DFT results

We ran HSE06+D3(BJ) on trigonal ordered WS₁.₅Te₀.₅ (space group No. 156) (-1% uniaxial strain along [11-20]) and found that its theoretical band gap is 0.93 eV.